YScO<sub>3</sub> (P6<sub>3</sub>cm, hexagonal) was studied in DFT-r2SCAN, where its depth of the self-trapped hole's level equals 1.51 eV and its hole self-trapping energy equals 0.39 eV.
Within DFT-r2SCAN, Na2BeSiSe4 (Pc) is found to have a depth of the self-trapped hole's level of 1.01 eV and a hole self-trapping energy of 0.21 eV.
Within DFT-r2SCAN, BiO<sub>2</sub> (C2/c, monoclinic) is found to have a depth of the self-trapped hole's level of 0.72 eV and a hole self-trapping energy of 0.22 eV.
ordered In<sub>0.5</sub>Al<sub>0.5</sub>Cl<sub>2</sub> (I4<sub>1</sub>/a, tetragonal) was studied in DFT-r2SCAN, where its depth of the self-trapped hole's level equals 2.45 eV and its hole self-trapping energy equals 0.99 eV.
monoclinic Al<sub>2</sub>GaInO<sub>6</sub> (No. 15) was studied in DFT-r2SCAN, where its depth of the self-trapped hole's level equals 2.23 eV, its hole self-trapping energy equals 0.97 eV and its depth of the level of a hole self-trapped on O equals 2.23 eV.
Within DFT-r2SCAN, Zn2TiO4 (I-42d) is found to have a depth of the self-trapped hole's level of 1.09 eV and a hole self-trapping energy of 0.31 eV.
CsRb(SH)(SeH) (P4, tetragonal) was studied in r2SCAN+rVV10, where its depth of the self-trapped hole's level equals 1.82 eV and its hole self-trapping energy equals 0.49 eV.
Zn<sub>5</sub>O<sub>4</sub>F<sub>2</sub> (Cm, monoclinic) was studied in DFT-r2SCAN, where its depth of the self-trapped hole's level equals 0.96 eV and its hole self-trapping energy equals 0.26 eV.
Within r2SCAN+rVV10, Rb<sub>4</sub>NaVWO<sub>4</sub>F<sub>8</sub> (P2<sub>1</sub>/m, monoclinic) is found to have a depth of the self-trapped hole's level of 2.56 eV and a hole self-trapping energy of 1.09 eV.
Within DFT-r2SCAN, Rb<sub>13</sub>K<sub>4</sub>CuC<sub>18</sub>O<sub>18</sub>N<sub>18</sub> (C2, monoclinic) is found to have a depth of the self-trapped hole's level of 3.21 eV and a hole self-trapping energy of 1.63 eV.
Within r2SCAN+rVV10, Rb<sub>2</sub>TeCl<sub>4</sub> (I4/mmm, tetragonal) is found to have a depth of the self-trapped hole's level of 1.37 eV and a hole self-trapping energy of 0.52 eV.